## the reaction SiH3N(C(CH3)(NCH(CH3)2))(CH(CH3)2)* → SiH2N(C(CH3)(NCH(CH3)2))(CH(CH3)2)* + H* on Co(0001)
harmonic transition-state theory on optB88-vdW//rev-vdW-DF2 results
remark: the same calculation in rev-vdW-DF2 missed its lab check on barriers; a lower, chelated state may have been missed; the path may rise further; it probably has a faster way to split; only an estimate, as no saddle converged; further bonds break past the saddle
log10 of the forward rate constant in s⁻¹ (200 °C): 10.3
log10 of the forward rate constant in s⁻¹ (300 °C): 10.5
log10 of the forward rate constant in s⁻¹ (400 °C): 10.7

## CH$_3$OH* → CH$_2$OH* + H* on Ir(111) precovered with 1.9 hfac nm⁻², 1.61 nm² cell, hfac: hexafluoroacetylacetonate
optB88-vdW//rev-vdW-DF2 results
remark: not checked against measurements
reaction energy (each species adsorbed separately): 0.14 eV

## argutite (germanium(IV) oxide), $\mathrm{Au_{Ge}}$, charge -1, spin 1, about D2h symmetry, nucleus: O with 2 Ge at 1.81 Å and 1 Au at 2.07 Å, 2.07 Å from the atom with the most spin, mean of 2 alike
HSE06 hybrid DFT results
principal ¹⁷O hyperfine value (smallest in size): -61.2 MHz
principal ¹⁷O hyperfine value (middle in size): -61.6 MHz
principal ¹⁷O hyperfine value (largest in size): -92.1 MHz
core-polarization part of the isotropic ¹⁷O hyperfine coupling: 7.27 MHz

## elemental silicon (Si), $\mathrm{S_{Si}}$-$\mathrm{O_{i}}$ pair, ground-state structure at each charge state q
HSE06 hybrid DFT results
relaxation volume (charge 0): 4.0 Å³
slope of the formation energy with tensile biaxial strain in the (001) plane (charge 0, minimum over orientations): -114 meV/%
slope of the formation energy with tensile biaxial strain in the (001) plane (charge 0, maximum over orientations): 136 meV/%
slope of the formation energy with tensile strain under uniaxial stress along [110] (charge 0, minimum over orientations): -84 meV/%
slope of the formation energy with tensile strain under uniaxial stress along [110] (charge 0, maximum over orientations): 109 meV/%

## 4H-SiC [P63mc], Ga on Si's site next to interstitial H, in its lowest form at each charge
HSE06 hybrid DFT results
remark: not checked against measurements
change in formation energy at a hydrostatic volume change of -1.5% (charge 0): 161 meV
change in formation energy at a hydrostatic volume change of +1.5% (charge 0): -162 meV
change in formation energy at -2% biaxial strain in the (001) plane (charge 0): 340 meV
change in formation energy at -1% strain under uniaxial stress along [100] in the most favourable orientation (charge 0): 40 meV
change in formation energy at +1% strain under uniaxial stress along [100] in the most favourable orientation (charge 0): -111 meV

## amorphous Al2O3 between TaN(001) electrodes, Ta atom (bonded to 5 N at 2.18 to 2.72 Å and 1 Ta at 2.98 Å; 2.4 Å into the electrode from the electrode's outer plane) in a stack
LAK ΔSCF on r²SCAN geometries results
remark: atoms' shifts narrowly missed their lab check; one small model of the interface; the stack has a lower, rebuilt form
difference of the Ta 4f binding energy from that of gaseous TaF5 (the solid's counted from the Fermi level, and the gas's from the vacuum level): -12.39 eV
core-level Ta 4f binding-energy shift (relative to the mean line inside the electrode): -0.71 eV

## Si$_3$N$_4$/GaN structure with polar interfaces, N atom (bonded to 4 Ga at 1.93 to 1.98 Å; 3.1 Å from the defect's centre; 6.0 Å into the GaN from the interface at the N face (000-1) of GaN) at an N vacancy (charge +1; 6.0 Å into the GaN from the interface at the N face (000-1) of GaN) in a stack
r²SCAN ΔSCF on HSE06 geometries results
remark: atoms' shifts narrowly missed their lab check; one small model of the interface
core-level N 1s binding-energy shift (relative to the same atom without the defect): 0.40 eV

## LaF$_3$(0001) surface, ligand transfer F* + GaCl3 → Cl* + GaFCl2, which hands Cl to a top La atom (originally bonded to 9 F), periodic surface cell, 1.33 nm² in area
HSE06-D3(BJ)//r²SCAN+rVV10 results
remark: not checked against measurements
adsorption energy before reaction (negative if bound): -1.82 eV
reaction energy (from the separated reactants to the separated products): 0.13 eV
reaction energy (from the separated reactants to the adsorbed products, before desorption): -0.96 eV
desorption energy of the gaseous product: 1.08 eV

## amorphous Ga-Zn-O with Ga:Zn = 5:1, O atom (neighbours Ga at 1.83 Å (which has 4 O), Ga at 1.96 Å (5 O), Ga at 1.97 Å (5 O)), no defects, quench #7
r²SCAN ΔSCF results
remark: not checked against measurements; a learned potential made the glass
core-level O 1s binding-energy shift (relative to its element's mean in the defect-free film): -0.46 eV

## monoclinic hafnium(IV) oxide [P2$_1$/c, #14], $\mathrm{S_{O}}$-$\mathrm{V_{O}}$ pair, charge -1, spin 1/2, on the O site with 3 Hf at a mean 2.08 Å and the O site with 3 Hf at a mean 2.08 Å, about C1 symmetry, nucleus: Hf with 7 O at 2.07 to 2.26 Å, 3.09 Å from the atom with the most spin
HSE06 hybrid DFT results
remark: this charge is never the stable one
net spin on the atom (in its Voronoi cell): 0.175 electrons
net s spin on the atom (in its PAW sphere): 0.001 electrons
net p spin on the atom (in its PAW sphere): 0.003 electrons
net d spin on the atom (in its PAW sphere): 0.141 electrons

## SiO$_2$(101) (α-cristobalite, 4.9 single silanols/nm²), band of the O-H stretch of hydrogen-bonded OH bonded to Ta (one mode per cell) at the reacting site after the step Ta-O-H* + HfCl4 → Ta-O-HfCl3* + HCl (earlier: TaCl5 binds at O-H and loses Cl as HCl, then H2O replaces the grafted group's Cl with OH, releasing HCl (four times)), computational cell 1.6 nm² in area
r²SCAN+rVV10 results
remark: not checked against measurements; the product may have lower forms
infrared intensity (per cell, field normal to the surface): 110 km/mol

## cubic scandium trialuminide (Al$_3$Sc) [Pm$\bar{3}$m, #221], L1_2 ordered cubic structure, compression along [111] under uniaxial stress (other components relaxed)
r2SCAN meta-GGA results
transverse strain (perpendicular to the load and to [1-10], at 12% compressive strain): 3.2 %

## CH$_3$CH$_2$CH$_2$C adsorbed on CoSi$_2$(110) exposing both Co and Si atoms
rev-vdW-DF2 results
remark: this method missed its lab check
formation energy (against CH4(g) and H2(g)): 2.73 eV

## a bilayer of PtSSe (Se-Pt-S from the bottom) on H-MoTe2 sliding from AbA BaC to AbA CbA stacking, sites lettered from the bottom, anions in capitals, strained to a common lattice
rev-vdW-DF2 results
remark: not checked against measurements; sensitive to the choice of valence shells
interlayer binding energy (in AbA BaC stacking): 21.09 meV/Å²
sliding barrier (out of AbA BaC stacking): 29.79 meV per unit cell
sliding barrier per area (out of AbA BaC stacking): 2.695 meV/Å²
sliding barrier (out of AbA CbA stacking): 8.31 meV per unit cell
peak interlayer shear stress (out of AbA BaC stacking): 537 MPa

## Ga$_2$O$_3$ with an amorphous structure, O atom (of a hydroxyl; neighbours Ga at 1.96 Å (which has 5 O), Ga at 1.97 Å (6 O), Ga at 2.33 Å (5 O); H at 0.966 Å; 0.97 Å from the defect) at interstitial H (charge -1; as a hydroxyl; nearest metals Ga at 2.5 Å, Ga at 2.6 Å, Ga at 2.9 Å, Ga at 3.2 Å and Ga at 3.2 Å)
r2SCAN meta-GGA results
remark: such values missed their lab check; a learned potential made the glass; it may ionize in a larger cell; metals trap two of the electrons
quadrupole coupling C_Q of ¹⁷O: -7.09 MHz
field-gradient asymmetry η: 0.67

## MFM capacitor at V = 0 (film: Pca21 Hf$_{0.5}$Zr$_{0.5}$O$_2$ (001), both electrodes: W (110)), 8 cation planes thick, ordered alloy, bcc W strained to fit the film, abrupt single-domain model, polarization counted from cubic fluorite, with Nb in place of the metal of the electrode's first plane at its top interface, polarized toward the top interface, planes counted from the interface that the polarization points away from
r²SCAN+rVV10 results
remark: not checked against measurements
out-of-plane polar cation-anion offset in cation plane 2: 0.26 Å
out-of-plane polar cation-anion offset in cation plane 3: 0.27 Å
out-of-plane polar cation-anion offset in cation plane 4: 0.28 Å
out-of-plane polar cation-anion offset in cation plane 5: 0.28 Å
out-of-plane polar cation-anion offset in cation plane 6: 0.28 Å
out-of-plane polar cation-anion offset in cation plane 7: 0.28 Å

## O interstitial in 1:1:2 (In:Ga:Zn) amorphous In-Ga-Zn oxide, site whose relaxed q = 0 state is a peroxy group, bonds in Å: first O to Ga 1.93 and Zn 2.04, second O to Ga 1.89 and Zn 1.97
r2SCAN meta-GGA results
remark: a learned potential made the glass; not checked against measurements, and a related check on crystals missed; one site in one model; includes a lasting rearrangement of the glass
transition level above valence band (0/-2): 0.16 eV

## H$_2$O$_2$/HCl-mediated oxidation of the Ge-Ge bond of Ge(GeH$_3$)$_2$(OH)-GeH$_3$ (cluster model for Ge) in water, 3 extra explicit H2O, preassociated etchant at 1 mol/L, concerted oxidation
ωB97M-V/C-PCM//B3LYP-D4 results
remark: this method missed its lab check; ωB97M-V's barriers for Ge and SiGe are far above those from measured etch rates
Gibbs energy barrier at 25 °C (largest rise from the reactants or any minimum reached first): 127.5 kJ/mol
log10 of the Eyring rate per bond in s⁻¹ (25 °C, 1 mol/L of preassociated etchant): -9.5

## interstitial C near the interface of Al2O3 on 4H-SiC(0001), 0.7 Å into the amorphous Al2O3 from interface 1, the Si face, (0001), of 4H-SiC against Al2O3, bonded to 1 C + 3 Si at charge +2, bonded to 4 Si at charge -2, Fermi level at the VBM of 4H-SiC, against graphite
HSE06 hybrid DFT results
remark: one site in one model; includes a wider rearrangement of the stack; the defect moves or rebonds away from this site; not converged with the cell's size; not checked against measurements
formation energy (charge -1): 6.91 eV
formation energy (charge -2): 7.91 eV

## polar orthorhombic (Pca21) HfO2 with V on 12.5% of the cation sites and N on 6.25% of the anion sites, stress-free, one quasi-random Hf28V4O60N4 cell, single domain, axis 1 the long one and 3 along the polarization as counted from fluorite
DFT-LDA results
remark: not checked against measurements
piezoelectric constant d33: -2.8 pm/V
piezoelectric constant d31: -31.1 pm/V
piezoelectric constant d32: -7.4 pm/V
piezoelectric constant d15: -27.5 pm/V
piezoelectric constant d24: 0.9 pm/V
piezoelectric constant d33,f of a clamped film (along c): -8.73 pm/V

## O vacancy near the interface of Hf$_{0.5}$Zr$_{0.5}$O$_2$/SiO$_2$ on Si(001), 0.6 Å into the amorphous SiO2 from interface 2, the first interface of SiO2 with Hf0.5Zr0.5O2, at a site bonded to 2 Si, Fermi level at the VBM of Si, against O2 molecules
HISS results
remark: one site in one model; the carrier is trapped on other atoms nearby; not converged with the cell's size; not checked against measurements
formation energy (charge +1): 7.35 eV

## an O vacancy near the interface of Al2O3 on In-terminated InAs(001), 3.2 Å into the amorphous Al2O3 from interface 2, the lower cation-terminated (001) face of InAs against Al2O3, at a site bonded to 3 Al
HSE06 hybrid DFT results
remark: one site in one model; this method missed its lab check
isotropic Al-27 hyperfine coupling of the atom with the most spin (charge state +1): 558.9 MHz

## the gas-phase reaction Ru(C2H5)Cp(CO)2 + C6H5OH → Ru(OC6H5)Cp(CO)2 + C2H6, second reactant: a molecular model of a phenolic hydroxyl; surface modeled: an oxidised carbon mask, or a resist
ωB97M-V//ωB97X-D3(BJ) results
Eckart tunneling factor at the highest transition state (100 °C): 1.9
Eckart tunneling factor at the highest transition state (200 °C): 1.5
Eckart tunneling factor at the highest transition state (300 °C): 1.3
Eckart tunneling factor at the highest transition state (400 °C): 1.2

## Si2N2O [Cmc21], Al on Si's site next to Al on Si's site, charge +1, spin 3/2, about C1 symmetry, nucleus: Al with 1 O at 1.67 Å and 3 N at 1.79 to 1.89 Å, part of the defect, 1.88 Å from the atom with the most spin
HSE06 hybrid DFT results
quadrupole coupling eQVzz/h of ²⁷Al: -10.9 MHz
field-gradient asymmetry η: 0.74
net spin on the atom (in its Voronoi cell): -0.004 electrons
net s spin on the atom (in its PAW sphere): -0.005 electrons
net p spin on the atom (in its PAW sphere): -0.010 electrons
net d spin on the atom (in its PAW sphere): 0.003 electrons